| compound | symmetry | method | mean ε2 over 800–2500 nm (interband only, no Drude term) |
|---|---|---|---|
| NiPt3 | Pmm2 | r²SCAN | 62 |
| MgRu2P2 | I4/mmm, tetragonal | r²SCAN | 16 |